Computed values

- rhombohedral Bi (space group R-3m): LDA (VWN) (remark: doubtful) density of states N(E) averaged over approximately E_F ± 0.2 eV 0.081 states/eV per atom